- O at the (11-22)[1-100] symmetric tilt grain boundary in hcp Ru, 1.06 solute atoms per nm²: DFT-PBEsol (remark: the same calculation in r2SCAN missed its lab check) most negative segregation energy among the sites, from the most stable site in bulk Ru (negative = attractive) -0.70 eV